We ran PBEsol on S substituting for As in FeAs2 (Pnnm) (1 in 16) and found that its calculated energy gap between occupied and unoccupied states is 0.000 eV.
We ran HSE06 on a freestanding sheet of ZrHf2S2Se4 (Cm) (thickness of 2 layers) and found that its calculated lowest direct bandgap is 2.126 eV.
We ran SevenNet-0 (machine-learned potential) on the point defect Ni_Co in CoWSi4 (P4/mmm) (1-in-4 replacement) and found that its ΔE_sub is 0.29 eV.
We ran PBE on the point defect Si_Pt^{×} (site 4 of 4) in ordered PtGe0.25Si0.75 (Pm) (vs. pure elements, 32 atoms/cell) (remark: doubtful: it includes the strain energy of another functional's geometry) and found that its ΔE_f is 2.92 eV.